Calculated properties

r2SCAN meta-GGA predicts that a statistically disordered mixed crystal of MgxCu1−xWO4 (x = 0.625) (P2/c, #13) has a net spin magnetization of 0.00 μB/atom.

r2SCAN meta-GGA gives a random alloy of Gd0.75Bi1.25Sn2O7 (Fd-3m) (remark: The cell didn't keep the structure that is given, since the atoms of one kind of site moved 0.25 Å together, so its values are those of a distorted form) a net spin magnetization of 0.00 μB/atom.

r²SCAN+U predicts that a statistically disordered mixed crystal of NixZn1−xO (x = 0.75) (Fm-3m, #225) has a net spin magnetization of 0.00 μB/atom.

r²SCAN+U predicts that a statistically disordered mixed crystal of VAlO3 (C2/c, #15) has a net spin magnetization of 0.00 μB/atom and a relative excess volume V^E/V_Vegard of 0.6 %.

r2SCAN meta-GGA predicts that a statistically disordered mixed crystal of MgxCu1−xO (x = 0.75) (Fm-3m, #225) has a net spin magnetization of 0.00 μB/atom and a relative excess volume V^E/V_Vegard of 1.0 %.